r²SCAN gives hcp Ta (space group P63/mmc) a density of 16.20 g/cm3, a mean nearest-neighbor separation of 2.891 Å, a length of lattice vector a of 2.891 Å, a length of lattice vector c of 5.123 Å and an average distance from the Ta site to its 12 nearest neighbors of 2.974 Å. In the lab, Ta (Im-3m) shows a density of 16.654 g/cm³ (at STP).
PET-MAD-S 1.6 (machine-learned potential) predicts that Ag2InSn (space group P4/mmm) (+1% biaxial strain in the (001) plane) has an E(ε) − E(0) of 1.269 meV per atom and a mean biaxial stress (tension positive) of 0.935 GPa.
PBEsol gives ordered Li3P0.5As0.5 (space group P-6m2) a theoretical minimum direct energy gap of 1.913 eV.
HSE06 gives cubic strontium stannate (at 3 GPa) a theoretical E_gap of 2.49 eV. In the lab, SrSnO3 (Pnma) shows an optical gap of 3.88 eV (298 K, direct allowed transition, undoped, UV-visible absorption).